Within r²SCAN+rVV10, SiH2Cl2 on fluorinated hexagonal La2O3(0001) exposing 15.0 F per 100 Å² (undissociated, 0.83 molecules/nm²) (remark: one of several forms of this termination; the surface is metastable, as it has a lower form) is found to have a shortest interfacial Cl-La bond, adsorbate Cl to substrate La of 3.36 Å, a maximum adsorption-induced Si–Cl bond length change of 0.017 Å and a maximum adsorption-induced Si–H bond length change of -0.007 Å.